Compound, Symmetry, Case, Method, Remark, Result, measured
AuAgSn2, "P2_1/m, monoclinic", "(001)-oriented surface, slab thickness = 7.0 Å", PET-MAD-S 1.6 (machine-learned potential), -, surface energy γ 0.51 J/m², -
IrZn8, "I4/mmm, tetragonal", "(100)-oriented surface, slab thickness = 4.1 Å", PET-MAD-S 1.6 (machine-learned potential), -, surface energy γ 1.03 J/m², -
Ag9Cu, "Pmmm, orthorhombic", "(110)-oriented surface, slab thickness = 4.6 Å", r²SCAN+D3(BJ)-ATM, -, E_vac − EF 4.56 eV, -
Zr3Ti5PN7, "C222, orthorhombic", middle pair, DFT-r2SCAN, -, lattice parameter a 6.350 angstrom; lattice parameter b 17.97 angstrom; c 6.349 angstrom; shortest P···P pair distance d_min 4.490 angstrom, -
Fe5Co3PdNi, "P4mm, tetragonal", "(110)-oriented surface, slab thickness = 5.7 Å", HISS, -, E_vac − EF 4.66 eV, -
Mg2V2O7, C2/c, "neutral O vacancy (site 1 of 4), 44-atom cell", DFT-PBEsol, doubtful, calculated widest band gap in the vicinity of the Fermi level 1.567 eV, -
BaZrO3, "I4/mcm, tetragonal", -, DFT-HSE06, -, calculated electronic band gap 4.74 eV, "BaZrO3 (cubic perovskite, Pm-3m): band gap = 5.3 eV"
In2Al3P4Sb, "Cm, monoclinic", -, PET-OMat-S (machine-learned potential), -, elastic Debye temperature θD 350.8 K, -
TiWP2, "P-3m1, trigonal", "neutral point defect V_{Ti}, 36-atom simulation cell, with respect to the elemental phases", AM05, doubtful: it includes the strain energy of another functional's geometry, ΔEf 3.75 eV, -
BiTe2Br4, "P-1, triclinic", "point defect Sb_{Te} (site 2 of 2), 1 in every 8 substituted", HSE06+D3(BJ), -, calculated energy gap between occupied and unoccupied states 0.841 eV; net magnetic moment of the simulation cell (spin only) 1 μB; maximum site-projected spin moment 0.329 μB, -
RaPtBr5Cl, "Cm, monoclinic", -, DFT-PBEsol, -, mean atomic volume 30.0 Å³/atom, -
Cd3HgSeS3, "Amm2, orthorhombic", -, PBEsol+D3, doubtful: it includes the strain energy of another functional's geometry, mixing energy relative to Cd3HgS4 and Cd3HgSe4 in the Amm2 structure 1.848 meV/atom, -